* Mg14AgSn (space group P4/mmm): r²SCAN color coordinate L* 95, CIELAB a* 0.00, b* coordinate in CIELAB colour space 0.00, C* 0.00
* auricupride (AuCu₃): r²SCAN color coordinate L* 84, CIELAB a* 0.00, b* coordinate in CIELAB colour space 10, C* 10
* Sn₃ZnHf₅ (space group P6₃/mcm): r²SCAN color coordinate L* 75, CIELAB a* -3, b* coordinate in CIELAB colour space 3, C* 5
* La₈C₃NCl₄ (space group R-3m): r²SCAN color coordinate L* 50, CIELAB a* 8, b* coordinate in CIELAB colour space -4, C* 9
* BaCu4Ge2 (space group Cmmm): r²SCAN color coordinate L* 77, CIELAB a* -5, b* coordinate in CIELAB colour space 3, C* 6
* Ir₂RhCo₂Ca₂B₄ (space group Fmmm): r²SCAN color coordinate L* 75, CIELAB a* 2, b* coordinate in CIELAB colour space 3, C* 3
* TiSc₃P₄ (space group Cmmm): r²SCAN color coordinate L* 71, CIELAB a* -3, b* coordinate in CIELAB colour space 1, C* 3
* Co₇Fe (space group P4/mmm): r²SCAN color coordinate L* 84, CIELAB a* -2, b* coordinate in CIELAB colour space 8, C* 8